First-principles data

Calculations on SiH(NMe2)3 adsorbed on TiN(111), with a full layer of O in the places of the next N, and H on one O in three (coverage 1.08 per nm², intact) with r2SCAN+rVV10 (remark: an idealized termination) yield a deformation energy of the surface of 0.17 eV, a deformation energy of the adsorbate of 0.23 eV, an interaction energy of the deformed adsorbate and surface of -1.50 eV and a nonlocal dispersion term of the adsorption energy of -0.66 eV.
Calculations on SO2 adsorbed on α-quartz SiO2(0001) with 9.7 geminal silanols per nm² (coverage 0.70 per nm², intact) with r2SCAN+rVV10 yield a deformation energy of the surface of 0.24 eV, a deformation energy of the adsorbate of 0.01 eV, an interaction energy of the deformed adsorbate and surface of -0.62 eV, a nonlocal dispersion term of the adsorption energy of -0.15 eV, a zero-point energy change on adsorption of 0.04 eV and a highest harmonic wavenumber of the adsorbate of 1327 cm-1.